DFT results

PET-MAD-S 1.6 (machine-learned potential) run on ordered Sn0.25Si0.75 (space group R3m), neutral Sn antisite on the Si site (next to 3 Si and 1 Sn), Si-rich limit, 28-atom supercell finished: defect formation energy = -0.6 eV
DFT-PBE run on FeNiSb2S2 (space group Pm), neutral Fe vacancy, 24-atom cell, from the pure elements (remark: doubtful) finished: defect formation energy = 0.9 eV
DFT-PBE run on Si8C5Ge3 (space group P-4), neutral Si vacancy (4-fold site), 32-atom cell, from the pure elements (remark: doubtful: it includes the strain energy of another functional's geometry) finished: defect formation energy = 2.0 eV
MACE-MPA-0 (machine-learned potential) run on C15 ZrFe2 (space group Fd-3m), neutral Fe vacancy, 24-atom cell, Zr-rich finished: defect formation energy = 2.1 eV
r2SCAN+D4 run on GaAl2B3N6 (space group Cm), neutral Ga antisite on the B site (site 1 of 3), 36-atom simulation cell, with respect to the elemental phases (remark: doubtful: it includes the strain energy of another functional's geometry) finished: defect formation energy = 2.8 eV
optB88-vdW run on ordered NbW0.5Mo0.5Se4 (space group Pmm2), neutral Se-site vacancy (next to 2 Mo and 1 Nb), 24-atom simulation cell, with respect to the elemental phases (remark: doubtful: it includes the strain energy of another functional's geometry) finished: defect formation energy = 2.6 eV
AM05 run on KNi2Se2 (space group I4/mmm), neutral K-site vacancy, 25-atom simulation cell, with respect to the elemental phases (remark: doubtful: it includes the strain energy of another functional's geometry) finished: defect formation energy = 1.5 eV
DFT-PBE run on ordered In0.75Al0.25N (space group R3m), neutral Al antisite on the In site (site 3 of 3), 32-atom simulation cell, with respect to the elemental phases finished: defect formation energy = -2.7 eV
DFT-PBE run on TaMoS2Se2 (space group P3m1), neutral Ta-site vacancy, 24-atom simulation cell, with respect to the elemental phases (remark: doubtful: it includes the strain energy of another functional's geometry) finished: defect formation energy = 4.1 eV
PET-OMat-S (machine-learned potential) run on Sc2Ta2Al3 (space group Cmmm), neutral Ta antisite on the Sc site, 28-atom simulation cell, with respect to the elemental phases finished: defect formation energy = 0.6 eV
r2SCAN+D3(BJ)-ATM run on ordered Ba0.5Sr0.5HfO3 (space group Cmmm), neutral Hf-site vacancy, 30-atom simulation cell, with respect to the elemental phases (remark: doubtful: it includes the strain energy of another functional's geometry) finished: defect formation energy = 17.9 eV
DFT-PBEsol run on ordered SnSe0.5Te0.5 (space group R-3m), neutral Se self-interstitial, 28-atom simulation cell, with respect to the elemental phases (remark: doubtful) finished: defect formation energy = 1.6 eV
DFT-PBEsol run on W2MoSi6 (space group C222), neutral Mo-site vacancy, 36-atom simulation cell, with respect to the elemental phases finished: defect formation energy = 2.8 eV
DFT-r2SCAN run on ordered ZnTe0.5Se0.5 (space group P-4m2), neutral Zn antisite on the Te site, 32-atom simulation cell, with respect to the elemental phases finished: defect formation energy = 3.1 eV
SevenNet-l3i5+D3(BJ) (machine-learned potential) run on LiSbTe2 (space group P-3m1), neutral Sb interstitial, 36-atom cell, from the pure elements finished: defect formation energy = 1.2 eV
DFT-PBEsol run on LiFeAs (space group P4/nmm), neutral Li-site vacancy, 24-atom simulation cell, with respect to the elemental phases (remark: doubtful) finished: defect formation energy = 1.5 eV
DFT (LDA) run on Zr3Se4Te2 (space group P3m1), neutral Te-site vacancy (site 1 of 2), 36-atom simulation cell, with respect to the elemental phases (remark: doubtful: it includes the strain energy of another functional's geometry) finished: defect formation energy = 3.0 eV
PBEsol+D3(BJ) run on Ga2Al2P3As (space group Pm), neutral Al-on-Ga antisite (site 4 of 4), 32-atom cell, from the pure elements (remark: doubtful: it includes the strain energy of another functional's geometry) finished: defect formation energy = -0.3 eV
RPBE run on TiRhCoAl (space group P4mm), neutral Al-site vacancy, 32-atom simulation cell, with respect to the elemental phases (remark: doubtful: it includes the strain energy of another functional's geometry) finished: defect formation energy = 1.7 eV
PET-OMat-S+D3(BJ) (machine-learned potential) run on ordered Hf0.75Zr0.25Se2 (space group P2/m), neutral Se-site vacancy (site 4 of 4), 24-atom simulation cell, with respect to the elemental phases finished: defect formation energy = 3.7 eV
PBE+D3(BJ) run on LiBiSe2 (space group R-3m), neutral Li antisite on the Bi site, 28-atom simulation cell, with respect to the elemental phases (remark: doubtful: it includes the strain energy of another functional's geometry) finished: defect formation energy = 0.6 eV
DFT-PBEsol run on Sr2RuNbO6 (space group I4/m), neutral O-site vacancy (6-fold site), 30-atom simulation cell, with respect to the elemental phases finished: defect formation energy = 4.9 eV
MACE-MPA-0 (machine-learned potential) run on ZrTi3O8 (space group P2), neutral Ti vacancy (site 1 of 3), 24-atom cell, from the pure elements finished: defect formation energy = 14.7 eV
r2SCAN+D3(BJ) run on Hf3SSe5 (space group Cm), neutral Se-site vacancy (site 2 of 5), 27-atom simulation cell, with respect to the elemental phases finished: defect formation energy = 4.1 eV
PET-OMat-S (machine-learned potential) run on CsO2 (space group I4/mmm), neutral O-site vacancy, -2% biaxial (001) strain, 24-atom supercell, Cs-rich conditions finished: defect formation energy = 0.1 eV
DFT-PBE run on PtSeTe (space group P3m1), neutral Pt vacancy, 27-atom cell, from the pure elements (remark: doubtful: it includes the strain energy of another functional's geometry) finished: defect formation energy = 1.7 eV
DFT-r2SCAN run on Ba2LaTaO6 (space group R-3), neutral O-site vacancy, 30-atom simulation cell, with respect to the elemental phases finished: defect formation energy = 6.8 eV
DFT-PBEsol run on CaPd2As2 (space group I4/mmm), neutral Pd-site vacancy, 25-atom simulation cell, with respect to the elemental phases finished: defect formation energy = 0.7 eV
DFT-r2SCAN run on ordered Si0.5Ge0.5 (space group P1), neutral Ge-site vacancy (site 1 of 6), Si-rich limit, 24-atom supercell (remark: doubtful: it includes the strain energy of another functional's geometry) finished: defect formation energy = 3.3 eV
PET-OMat-S (machine-learned potential) run on TiTaC2 (space group P4/mmm), neutral C-site vacancy (next to 2 Ta and 4 Ti), 32-atom simulation cell, with respect to the elemental phases finished: defect formation energy = 0.6 eV
MACE-MPA-0+D3(BJ) (machine-learned potential) run on ordered Hf0.5Zr0.5O2 (space group Pc), neutral Hf antisite on the Zr site, 24-atom simulation cell, with respect to the elemental phases finished: defect formation energy = -0.6 eV
DFT-PBEsol run on ordered Hf0.5Ti0.5Si0.5Ge0.5 (space group P1), neutral Ti antisite on the Ge site (next to 4 Hf, 2 Si and 3 Ti), 32-atom simulation cell, with respect to the elemental phases finished: defect formation energy = 2.4 eV